DFT results

Crystal; Case; Theory; Remark; Result
Cu (111), bare; "tetrakis(tert-butoxo)hafnium adsorbed on a full inhibitor layer of ethanol (bound by EtOH → C2H5O* + ½ H2; 4.7 per nm²), lateral cell area: 1.48 nm²"; transition-state theory on optB88-vdW//r2SCAN+rVV10; "not checked against measurements; the inhibitors move aside, over an unknown barrier; with estimated vibrations"; "Arrhenius E_a for molecular desorption at 250 °C 1.13 eV; decadic logarithm of the molecular desorption rate constant in s⁻¹ at 150 °C 7.4; decadic logarithm of the molecular desorption rate constant in s⁻¹ at 250 °C 10.0; decadic logarithm of the molecular desorption rate constant in s⁻¹ at 350 °C 11.7"
amorphous Al2O3 with 7.2 OH per nm²; "Mo(CO)6 adsorbed on a full inhibitor layer of trichloro(propyl)silane (bound by Si(nPr)Cl3 + H* → SiC3H7Cl2* + HCl; 2.7 per nm²), 1.11 nm² cell"; transition-state theory on HSE06-D3(BJ)//r2SCAN+rVV10; "not checked against measurements; one patch of a glass that a learned potential made; the slab has a lower form; with estimated vibrations"; "Arrhenius E_a for molecular desorption at 250 °C 0.67 eV; decadic logarithm of the molecular desorption rate constant in s⁻¹ at 150 °C 8.4; decadic logarithm of the molecular desorption rate constant in s⁻¹ at 250 °C 10.0; decadic logarithm of the molecular desorption rate constant in s⁻¹ at 350 °C 11.0"
amorphous SiO2 with 4.1 OH per nm²; "HfCl4 adsorbed on a full inhibitor layer of butylphosphonic acid (bound by BuPO3H2 + OH* → PC4H10O3* + H2O; 3.4 per nm²), less one molecule per cell,, 1.45 nm² cell"; transition-state theory on optB88-vdW//r2SCAN+rVV10; "not checked against measurements; one patch of a glass that a learned potential made; the slab has a lower form; with estimated vibrations"; "Arrhenius E_a for molecular desorption at 250 °C 2.48 eV; decadic logarithm of the molecular desorption rate constant in s⁻¹ at 150 °C -11.6; decadic logarithm of the molecular desorption rate constant in s⁻¹ at 250 °C -5.9; decadic logarithm of the molecular desorption rate constant in s⁻¹ at 350 °C -2.1"
Ru (0001), bare; "dicarbonyl(cyclopentadienyl)(ethyl)ruthenium adsorbed on a full inhibitor layer of bis(dimethylamino)dimethylsilane (bound by SiMe2(NMe2)2 → SiC6H17N2* + ½ H2; 1.9 per nm²), less one molecule per cell,, lateral cell area: 1.57 nm²"; transition-state theory on rev-vdW-DF2//r2SCAN+rVV10; "not checked against measurements; with estimated vibrations"; "Arrhenius E_a for molecular desorption at 250 °C 2.05 eV; decadic logarithm of the molecular desorption rate constant in s⁻¹ at 150 °C -4.5; decadic logarithm of the molecular desorption rate constant in s⁻¹ at 250 °C 0.2; decadic logarithm of the molecular desorption rate constant in s⁻¹ at 350 °C 3.3"
clean (100) surface of TiN; "MoCl5 adsorbed on a full inhibitor layer of pyrrole (bound by pyrrole → C4H4N* + ½ H2; 3.9 per nm²), lateral cell area: 1.78 nm²"; transition-state theory on r2SCAN+rVV10; "not checked against measurements; with estimated vibrations"; "Arrhenius E_a for molecular desorption at 400 °C 2.18 eV; log10 of the pre-exponential factor for molecular desorption in s⁻¹ at 400 °C 19.3; decadic logarithm of the molecular desorption rate constant in s⁻¹ at 250 °C -1.8; decadic logarithm of the molecular desorption rate constant in s⁻¹ at 400 °C 2.9; decadic logarithm of the molecular desorption rate constant in s⁻¹ at 550 °C 5.9"
non-crystalline TiO2 with 4.1 surface OH groups per square nanometer; methoxo(methyl)bis(methylcyclopentadienyl)hafnium adsorbed, lateral cell area: 1.46 nm²; transition-state theory on optB88-vdW//r2SCAN+rVV10; "not checked against measurements; one patch of a glass that a learned potential made"; "Arrhenius E_a for molecular desorption at 250 °C 1.53 eV; decadic logarithm of the molecular desorption rate constant in s⁻¹ at 150 °C 3.6; decadic logarithm of the molecular desorption rate constant in s⁻¹ at 250 °C 7.1; decadic logarithm of the molecular desorption rate constant in s⁻¹ at 350 °C 9.5; decadic logarithm of the molecular desorption rate constant in s⁻¹ at 450 °C 11.1"
amorphous Si3N4 with 4.3 NH2 and 4.3 NH per 100 Å² of surface; "bis(ethylbenzene)molybdenum adsorbed on a full inhibitor layer of acetic acid (bound by AcOH + NH2* → C2H3O2* + NH3; 4.3 per nm²), less one molecule per cell,, lateral cell area: 1.16 nm²"; transition-state theory on HSE06-D3(BJ)//r2SCAN+rVV10; "not checked against measurements; one patch of a glass that a learned potential made; the slab has a lower form; with estimated vibrations"; "Arrhenius E_a for molecular desorption at 250 °C 0.99 eV; decadic logarithm of the molecular desorption rate constant in s⁻¹ at 150 °C 6.6; decadic logarithm of the molecular desorption rate constant in s⁻¹ at 250 °C 8.9; decadic logarithm of the molecular desorption rate constant in s⁻¹ at 350 °C 10.4"
bare W(110); "MoCl5 adsorbed on a full inhibitor layer of 3-hexyne (bound by hexyne → C6H9* + ½ H2; 3.4 per nm²), less one molecule per cell,, 1.48 nm² cell"; transition-state theory on r2SCAN+rVV10; "not checked against measurements; with estimated vibrations"; "Arrhenius E_a for molecular desorption at 400 °C 4.81 eV; log10 of the pre-exponential factor for molecular desorption in s⁻¹ at 400 °C 18.7; decadic logarithm of the molecular desorption rate constant in s⁻¹ at 250 °C -27.7; decadic logarithm of the molecular desorption rate constant in s⁻¹ at 400 °C -17.3; decadic logarithm of the molecular desorption rate constant in s⁻¹ at 550 °C -10.8"
hydroxylated m-ZrO2(-111) slab carrying 4.5 bridging OH per nm²; "tetrakis(dimethylamido)hafnium adsorbed on a full inhibitor layer of butylphosphonic acid (bound by BuPO3H2 + OH* → PC4H10O3* + H2O; 4.5 per nm²), less one molecule per cell,, lateral cell area: 1.33 nm²"; transition-state theory on r2SCAN+rVV10; "not checked against measurements; the reference layer relaxed to a lower form; with estimated vibrations"; "Arrhenius E_a for molecular desorption at 250 °C 0.72 eV; log10 of the pre-exponential factor for molecular desorption in s⁻¹ at 250 °C 19.1; decadic logarithm of the molecular desorption rate constant in s⁻¹ at 150 °C 10.5; decadic logarithm of the molecular desorption rate constant in s⁻¹ at 250 °C 12.1"
amorphous Ta2O5 with 4.7 OH per nm²; "MoO2Cl2 adsorbed on a full inhibitor layer of acetic acid (bound by AcOH + OH* → C2H3O2* + H2O; 3.9 per nm²), 1.27 nm² cell"; transition-state theory on HSE06-D3(BJ)//r2SCAN+rVV10; "not checked against measurements; one patch of a glass that a learned potential made; the slab has a lower form; with estimated vibrations"; "Arrhenius E_a for molecular desorption at 400 °C 1.40 eV; decadic logarithm of the molecular desorption rate constant in s⁻¹ at 250 °C 5.4; decadic logarithm of the molecular desorption rate constant in s⁻¹ at 400 °C 8.4; decadic logarithm of the molecular desorption rate constant in s⁻¹ at 550 °C 10.3"
Mo (110), bare; "MoOCl4 adsorbed on a full inhibitor layer of ethanol (bound by EtOH → C2H5O* + ½ H2; 5.9 per nm²), less one molecule per cell,, lateral cell area: 1.54 nm²"; transition-state theory on r2SCAN+rVV10; "not checked against measurements; the adsorbed precursor is ionized, so this holds only at about one per cell; the reference layer relaxed to a lower form; with estimated vibrations"; "Arrhenius E_a for molecular desorption at 400 °C 2.82 eV; log10 of the pre-exponential factor for molecular desorption in s⁻¹ at 400 °C 16.6; decadic logarithm of the molecular desorption rate constant in s⁻¹ at 250 °C -10.6; decadic logarithm of the molecular desorption rate constant in s⁻¹ at 400 °C -4.5; decadic logarithm of the molecular desorption rate constant in s⁻¹ at 550 °C -0.7"
non-crystalline HfO2 with 6.7 surface OH groups per square nanometer; "MoCl5 adsorbed on a full inhibitor layer of acetic acid (bound by AcOH + OH* → C2H3O2* + H2O; 6.7 per nm²), less one molecule per cell,, lateral cell area: 1.19 nm²"; transition-state theory on HSE06-D3(BJ)//r2SCAN+rVV10; "not checked against measurements; one patch of a glass that a learned potential made; with estimated vibrations"; "Arrhenius E_a for molecular desorption at 400 °C 1.45 eV; decadic logarithm of the molecular desorption rate constant in s⁻¹ at 250 °C 5.1; decadic logarithm of the molecular desorption rate constant in s⁻¹ at 400 °C 8.2; decadic logarithm of the molecular desorption rate constant in s⁻¹ at 550 °C 10.2"
bare Si0.5Ge0.5(100), with buckled dimers (p(2×2)); GeH4 adsorbed, 1.22 nm² cell; transition-state theory on r2SCAN+rVV10; "not checked against measurements; one random arrangement of the alloy"; "Arrhenius E_a for molecular desorption at 250 °C 0.40 eV; log10 of the pre-exponential factor for molecular desorption in s⁻¹ at 250 °C 14.8; decadic logarithm of the molecular desorption rate constant in s⁻¹ at 150 °C 10.0; decadic logarithm of the molecular desorption rate constant in s⁻¹ at 250 °C 11.0; decadic logarithm of the molecular desorption rate constant in s⁻¹ at 350 °C 11.6; decadic logarithm of the molecular desorption rate constant in s⁻¹ at 450 °C 12.0"
AlN(0001), with NH2 on three in four of the top Al atoms and NH3 on the rest, carrying the product of Mo(CO)6 → Mo(CO)5* + CO; H2 adsorbed, lateral cell area: 1.00 nm²; transition-state theory on ωB97M-V//r2SCAN+rVV10; "not checked against measurements; the polar slab has an unscreened field"; "Arrhenius E_a for molecular desorption at 250 °C 0.00 eV; decadic logarithm of the molecular desorption rate constant in s⁻¹ at 150 °C 11.8; decadic logarithm of the molecular desorption rate constant in s⁻¹ at 250 °C 11.8; decadic logarithm of the molecular desorption rate constant in s⁻¹ at 350 °C 11.8; decadic logarithm of the molecular desorption rate constant in s⁻¹ at 450 °C 11.8"
Co (0001), bare; "tetrakis(dimethylamido)hafnium adsorbed on a full inhibitor layer of acetylacetone (enol) (bound by Hacac → C5H7O2* + ½ H2; 2.7 per nm²), lateral cell area: 1.47 nm²"; transition-state theory on r2SCAN+rVV10; "not checked against measurements; with estimated vibrations"; "Arrhenius E_a for molecular desorption at 250 °C 0.64 eV; log10 of the pre-exponential factor for molecular desorption in s⁻¹ at 250 °C 19.1; decadic logarithm of the molecular desorption rate constant in s⁻¹ at 150 °C 11.5; decadic logarithm of the molecular desorption rate constant in s⁻¹ at 250 °C 12.9"
clean C54-TiSi2(001) surface; "MoCl5 adsorbed on a full inhibitor layer of pyridine (bound by pyridine → C5H4N* + H*; 3.8 per nm²), less one molecule per cell,, lateral cell area: 1.57 nm²"; transition-state theory on optB88-vdW//r2SCAN+rVV10; "not checked against measurements; the slab has a lower form; with estimated vibrations"; "Arrhenius E_a for molecular desorption at 400 °C 3.90 eV; decadic logarithm of the molecular desorption rate constant in s⁻¹ at 250 °C -18.3; decadic logarithm of the molecular desorption rate constant in s⁻¹ at 400 °C -9.9; decadic logarithm of the molecular desorption rate constant in s⁻¹ at 550 °C -4.5"